Computed values

Task: estimate the r2SCAN meta-GGA result for Rb2ScInF6 in Fm-3m.
Answer: magnetization M 0.00 Bohr magnetons per atom

Q: What does r2SCAN meta-GGA give for KLaS2 (potassium lanthanum sulfide) in #166?
A: The magnetization M is 0.00 Bohr magnetons per atom.

Task: estimate the r2SCAN+rVV10 result for MnN2H4 in #72.
Answer: magnetization M 0.00 Bohr magnetons per atom

Task: estimate the GGA-PBE result for VRe in Pm-3m.
Answer: magnetization M 0.00 Bohr magnetons per atom

Task: estimate the r2SCAN meta-GGA result for Be2Rh3Si in #164.
Answer: magnetization M 0.00 Bohr magnetons per atom

Task: estimate the r2SCAN meta-GGA result for Cr2KF6 in #123.
Answer: magnetization M 0.78 Bohr magnetons per atom

Task: estimate the r2SCAN meta-GGA result for CaMgScF7 in Imma.
Answer: magnetization M 0.00 Bohr magnetons per atom

Q: What does HSE06 hybrid DFT give for spinel MgLu2S4?
A: The magnetization M is 0.00 Bohr magnetons per atom.

Q: What does r2SCAN+U give for Ni4Li3O8 in #2 (remark: the magnetic order is undecided)?
A: The magnetization M is 0.07 Bohr magnetons per atom.

Task: estimate the r2SCAN+U result for FeBiTlO3Cl in #129.
Answer: magnetization M 0.00 Bohr magnetons per atom

Q: What does r2SCAN meta-GGA give for Ta2WB2 in P4/mbm?
A: The magnetization M is 0.00 Bohr magnetons per atom.

Task: estimate the GGA-PBE result for FeBaO2F in #20.
Answer: magnetization M 0.00 Bohr magnetons per atom

Task: estimate the HSE06 hybrid DFT result for TaInF6 in #225.
Answer: magnetization M 0.00 Bohr magnetons per atom

Task: estimate the r2SCAN meta-GGA result for CoGd6Si3 in #71.
Answer: magnetization M 4.64 Bohr magnetons per atom

Task: estimate the r2SCAN+rVV10 result for RbAlTi2O6 in Cmcm.
Answer: magnetization M 0.00 Bohr magnetons per atom

Task: estimate the r2SCAN+rVV10 result for Cu3AgI4 in #215.
Answer: magnetization M 0.00 Bohr magnetons per atom

Q: What does GGA-PBE give for LiSiON in Pca21?
A: The magnetization M is 0.00 Bohr magnetons per atom.

Task: estimate the r2SCAN meta-GGA result for UThCP in #129.
Answer: magnetization M 0.00 Bohr magnetons per atom

Task: estimate the GGA-PBE result for cubic Na3PSe4 in I-43m.
Answer: magnetization M 0.00 Bohr magnetons per atom

Task: estimate the rev-vdW-DF2 result for ordered Se4I0.5Br0.5 in #1.
Answer: magnetization M 0.00 Bohr magnetons per atom

Q: What does r2SCAN meta-GGA give for BiRhZr in #216?
A: The magnetization M is 0.00 Bohr magnetons per atom.

Task: estimate the GGA-PBE result for La3Ge3Br2 in C2/m.
Answer: magnetization M 0.00 Bohr magnetons per atom

Task: estimate the r2SCAN+U result for VPoCl6 in R3.
Answer: magnetization M 0.00 Bohr magnetons per atom

Q: What does GGA-PBE give for KB2F7 in #5?
A: The magnetization M is 0.00 Bohr magnetons per atom.

Q: What does r2SCAN+rVV10 give for InBiS3 in #62?
A: The magnetization M is 0.00 Bohr magnetons per atom.

Task: estimate the r2SCAN+U result for SrLaCuFeO5 in P4mm.
Answer: magnetization M 0.00 Bohr magnetons per atom

Task: estimate the r2SCAN+D4 result for Se2Br2·H2O in #2.
Answer: magnetization M 0.00 Bohr magnetons per atom

Q: What does r2SCAN+rVV10 give for Sr4AsS2 in #65?
A: The magnetization M is 0.14 Bohr magnetons per atom.

Task: estimate the r2SCAN+rVV10 result for LiOH·3H2O in #8.
Answer: magnetization M 0.00 Bohr magnetons per atom

Q: What does r2SCAN+rVV10 give for Na2MnTe2 in Ibam?
A: The magnetization M is 0.00 Bohr magnetons per atom.

Q: What does r2SCAN+rVV10 give for HgPtC2N2 in #39?
A: The magnetization M is 0.00 Bohr magnetons per atom.

Q: What does r2SCAN meta-GGA give for VPN3 in #15 (remark: the magnetic order is undecided)?
A: The magnetization M is 0.20 Bohr magnetons per atom.